Simulation summary

crystal, symmetry, system, method, remark, substitutional energy [eV]
MgAl3, Cmmm, "Sn_{Mg} defect, 1 in 8", GGA-PBE, doubtful: it includes the strain energy of another functional's geometry, 0.6
LiGa3, Pm-3m, "Hf_{Li} defect, 1 in 8", r²SCAN, -, -0.7